| compound | space group | system | method | volume [Å^3/atom] |
|---|---|---|---|---|
| NbW3S8 | P-6m2 | at 1 GPa | PBE+D3(BJ) | 17.4 |